DFT results

Calculations on KNaBiS2 (space group P-1) with r²SCAN+rVV10 yield a shear modulus of 11 GPa and a Young's modulus of 27 GPa. Calculations on CdZnTe2 (space group I-42d) with r²SCAN+rVV10 yield a shear modulus of 19 GPa and a Young's modulus of 49 GPa. Calculations on BaSi2O5 (space group P21/c) with DFT (r2SCAN) yield a shear modulus of 36 GPa and a Young's modulus of 93 GPa. With DFT (r2SCAN), we obtain for Hf2CSb2 (space group P-3m1) a shear modulus of 30 GPa and a Young's modulus of 75 GPa. With r²SCAN+rVV10, we obtain for Na2ZrGe2O7 (space group P-1) a shear modulus of 36 GPa and a Young's modulus of 94 GPa. With r²SCAN+rVV10, we obtain for PbMgIn4Al4F30 (space group P-1) a shear modulus of 38 GPa and a Young's modulus of 85 GPa. With r²SCAN+U, we obtain for Ni5SiO7 (space group C2/m) a shear modulus of 98 GPa and a Young's modulus of 252 GPa. Calculations on Ba2SiTe4 (space group P21/m) with r²SCAN+rVV10 yield a shear modulus of 12 GPa and a Young's modulus of 31 GPa.